Calculated properties

## SiH(CH<sub>3</sub>)<sub>3</sub>* → Si(CH<sub>3</sub>)<sub>3</sub>* + H* on Mo(110) precovered with 7.1 CH<sub>3</sub>/nm², 1.12 nm² cell
RPBE//rev-vdW-DF2 results
remark: the reactant is unbound in this method, so this means little
barrier height from the adsorbed reactant to the transition state: 1.40 eV

## tantalum nitride (TaN) (space group P-62m), Ru diffusion by exchange with a vacancy, on Ta's site, paired with a vacancy of Ta
optB86b-vdW on r2SCAN geometries results
remark: not checked against measurements; may not be converged with the cell's size
impurity–vacancy binding energy (positive if attractive): -0.02 eV

## rhodium silicide (RhSi) (space group Pnma), Cu<sub>Rh</sub>, rich limits set by the pure elements or spontaneous vacancies, ignoring other compounds
DFT (r2SCAN) results
remark: not checked against measurements
dissolution energy of Cu from bulk Cu (Rh-rich): 1.66 eV
dissolution energy of Cu from bulk Cu (Si-rich): -0.03 eV

## wurtzite aluminum nitride, v<sub>N</sub>-Ga<sub>Al</sub> complex, charge -2, spin 1/2, about Cs symmetry, nucleus: N with 3 Al at 1.85 to 1.86 Å and 1 Ga at 2.06 Å, 4.3 Å from the atom with the most spin, mean of 2 alike
hybrid DFT (HSE06) results
atomic p spin population ρ<sub>p</sub> (PAW sphere): 0.011 electrons

## Ru(EtCp)2 adsorbed on bare GaAs(110), coverage 0.74 per nm², intact
r2SCAN+rVV10 results
net Bader charge of the adsorbate: -0.01 e
change in vacuum level on adsorption: -0.61 eV

## H-saturated Si(100)-2×1 (two H per dimer, one on each Si), band of the antisymmetric stretch of H bonded to Ru and Si (one mode per cell) at the reacting site after the step Si-H* + Ru(EtCp)(dmpd) → Si-Ru(EtCp)* + Hdmpd (dmpd = 2,4-dimethylpentadienyl), 1.2 nm² cell
rev-vdW-DF2 results
remark: not checked against measurements; the product may have lower forms
per-cell infrared absorption intensity for light polarized normal to the surface: 1.9 km/mol

## reaction Ir(C2H4)2Cp(g) + 9/16 N2H4(g) → Ir(s) + 7/8 CpH(g) + 7/4 C2H4(g) + 9/8 HCN(g) + 15/16 H2(g)
CCSD(T) with measured sublimation enthalpies results
heat of reaction at 298 K (ΔH): 0.93 eV

## gas-phase reaction Rh(C5Me5)(cod) → Rh(cod) + C5Me5, cod: 1,5-cyclooctadiene
a collision-limit estimate on r2SCAN-D4//PBE0-D3(BJ) results
remark: not checked against measurements
upper bound on log10(k∞/s⁻¹) at 200 °C: -20.2
upper bound on log10(k∞/s⁻¹) at 300 °C: -13.0
upper bound on log10(k∞/s⁻¹) at 400 °C: -8.1

## rutile tin dioxide, H<sub>O</sub>, charge +1
HSE06 (partly with r2SCAN force constants) + T-matrix results
remark: not checked against measurements; the defect's scattering is probably a little low; a charged defect's resonance can depend on the cell's size
lowest resonance frequency of phonon scattering from scattering phase shifts, sharp and broad resonances alike: 2.0 THz

## α-cristobalite SiO2(101) with 4.9 single silanols per nm², band of the O-H stretch of OH bonded to Hf and Si (one mode per cell) at the reacting site before the step Hf-O-H* + InMe3 → Hf-O-InMe2* + CH4 (earlier: HfCl4 binds at O-H and loses Cl as HCl, then H2O replaces the grafted group's Cl with OH, releasing HCl (three times)), 1.6 nm² cell
rev-vdW-DF2 results
remark: such values missed their lab check in r2SCAN+rVV10
ν̃_harm: 3574 cm^-1

## titanium nitride (TiN) (space group Fm-3m), ordered alloy formed by replacing 1 out of every 8 Ti atoms with Ta, neutral Ti7TaN8 cell of symmetry Fm-3m, in tension along [100], other stresses relaxed
DFT (PBEsol) results
true tensile stress at 15% strain: 34.8 GPa
true tensile stress at 17.5% strain: 33.6 GPa

## α-alumina (space group R-3c), Y<sub>Al</sub>-Si<sub>Al</sub> complex, charge 0, spin 1/2, about C3 symmetry, nucleus: O with 1 Si at 1.71 Å and 3 Al at 1.90 to 2.11 Å, 1.71 Å from the atom with the most spin, mean of 3 alike
r2SCAN on HSE06 geometries results
remark: this charge is never the stable one; the sign means little, as η is near 1
¹⁷O nuclear quadrupole coupling e²Qq/h: -3.25 MHz

## the reaction Hf(NH)F3* → HfF3* + NH* on Hf/N-terminated HfN(100)
optB88-vdW//rev-vdW-DF2 results
remark: the same calculation in rev-vdW-DF2 missed its lab check
barrier height from the adsorbed reactant to the transition state: 2.31 eV

## clean InN(000-1)-(2×2) with In adatoms, reaction AlCl3(g) → AlCl2* + Cl* (dissociative adsorption; AlCl2 goes to the N rest atom and Cl to the In adatom) at an adatom and the nearest rest atom (bare In and bare N), 1.30 nm² cell
HSE06-D3(BJ)//r2SCAN+rVV10 results
remark: not checked against measurements
ΔE<sub>ads</sub> before reaction (negative if bound): -4.84 eV
energy of the product relative to the separated reactants: -5.01 eV

## antiferroelectric lead zirconate, Cd<sub>Zr</sub>
DD-RSH-CAM results
remark: a further charge may be stable
highest stable charge state: 0.00 e
lowest stable charge state q: -2 e

## amorphous Si3N4 with 4.3 NH2 and 4.3 NH per nm², C atom (in a molecule with no bond to the surface; bonded to 3 H and N; one of 2 alike) of intact adsorbed SiMe3(NMe2), coverage 0.86 per nm²
r2SCAN ΔSCF on r2SCAN+rVV10 geometries results
remark: not checked against measurements; one small patch, and a learned potential made the glass; the surface is metastable, as it has a lower form
ΔBE(C 1s) vs. C bonded to 3 H and 1 N in Me3SiNMe2(g): -0.95 eV
initial-state C 1s binding-energy shift vs. C bound to 3 H and N in gas-phase (dimethylamino)trimethylsilane (DMATMS): 0.14 eV
relaxation contribution to the C 1s XPS chemical shift (referenced to C with 3 H and one N as bonded neighbors in TMSDMA vapor): -1.09 eV